Simulation summary

When N_O in a-InGaZnO$_{4}$ (cooling rate 270 K/ps) (at an O position whose bonds measured 1.90 and 2.04 Å to Ga and 2.12 and 2.30 Å to In before the defect was created) is calculated with HSE06 (remark: a learned potential made the glass; not checked against measurements, and a related check on crystals missed; the RPA puts such levels lower in energy; one site in one model), the (-/+) transition level below the conduction band is 0.58 eV.

We ran transition-state theory on optB88-vdW//r2SCAN+rVV10 on the reaction AcOH → OAc* + H* (by O-H scission, opening one of the surface's Si-N bonds; AcOH = acetic acid) on (0001) surface of β-Si$_{3}$N$_{4}$ with 6.0 OH and 6.0 NH groups per square nanometre (supercell area 1.50 nm², p$_{gas}$ = 10 Pa) (remark: r2SCAN+rVV10 missed its lab check on sticking probabilities; a higher saddle may lie on the way; a lower path may exist; the product can fall back, so it assumes a further step that takes 1 s; the slab has a lower form; with estimated vibrations) and found that its log10(net TOF / s⁻¹) at 150 °C, without competing reactions is -22.2, its log10(net TOF / s⁻¹) at 250 °C, without competing reactions is -20.6, its log10(net TOF / s⁻¹) at 350 °C, without competing reactions is -19.6 and its log10(net TOF / s⁻¹) at 450 °C, without competing reactions is -18.8.

When a Zn atom (bonded to 4 O at 1.94 to 2.05 Å) in a-In–Ga–Zn–O with cation ratio In:Ga:Zn = 1:1:4 (pristine, quenched model 3) is calculated with HSE06 on r2SCAN geometries (remark: such values missed their lab check; a learned potential made the glass), the ⁶⁷Zn NMR quadrupolar coupling parameter C_Q is -21.8 MHz.

When an O dangling bond (backed by one Hf) near the interface of amorphous HfO2 on monolayer WSe2 (1.2 Å into the amorphous HfO2 from interface 1, total charge 0, reaction: O-H + H′2 → O-H′ + HH′) is calculated with HSE06+D3(BJ) (remark: one path at one site in one model; more than one step, with one saddle converged; not checked against measurements), the E$_{TS}$ − E$_{IS}$ is 0.76 eV and the reverse energy barrier is 0.76 eV.